| Crystal | Symmetry | System | Functional | Result |
|---|---|---|---|---|
| Ba₂ZnOsO₆ | No. 225 | external pressure of 3 GPa | WC | DOS within ~0.2 eV of EF 0.483 states/eV per atom; spin polarisation near the Fermi level 75.23 %; max. atomic spin moment ms 1.091 μB |
| YMn₂Ge₂C | No. 123 | sheared by +2.25% between the [100] and [001] axes | PBE | DOS within ~0.2 eV of EF 0.636 states/eV per atom; spin polarisation near the Fermi level -22.10 %; max. atomic spin moment ms 0.632 μB; E(ε) − E(0) 1.758 meV per atom; shear stress 1.782 GPa |
| TiTaO4 | Cmmm | at 15 GPa | PBEsol | DOS within ~0.2 eV of EF 0.564 states/eV per atom |
| InGaSbCl | P3m1 | - | vdW-DF-C09 | DOS within ~0.2 eV of EF 0.306 states/eV per atom |
| GdCr₂Ge₂ | No. 139 | - | PBEsol | DOS within ~0.2 eV of EF 0.957 states/eV per atom; max. atomic spin moment ms 6.793 μB |
| NbWS4 | P-6m2 | +0.5% biaxial strain in the (0001) plane | PBE+D3(BJ) | DOS within ~0.2 eV of EF 0.428 states/eV per atom; E(ε) − E(0) 0.622 meV per atom; half-trace of the in-plane stress tensor (compression negative) 1.344 GPa |
| NaAlSi | No. 129 | under biaxial strain of +1% in the (110) plane, other dimensions fixed | LDA | DOS within ~0.2 eV of EF 0.141 states/eV per atom; E(ε) − E(0) 1.154 meV per atom; half-trace of the in-plane stress tensor (compression negative) 0.923 GPa |
| MoPtS4 | P-6m2 | -0.8% uniaxial strain along [11-20] | PBE | DOS within ~0.2 eV of EF 0.547 states/eV per atom |